Calculated properties

According to HISS, W on Hf's site in monoclinic HfO2 (space group P21/c) (net spin 1 μB at charge +1 and 2 μB at charge 0) (remark: such barriers missed their lab check, and real ones can be far lower) has a classical barrier to electron trapping by the defect in charge state +1, from configuration-coordinate curves of 0.60 eV and a non-radiative electron-capture barrier by Marcus theory, starting from charge state +1 of 0.62 eV.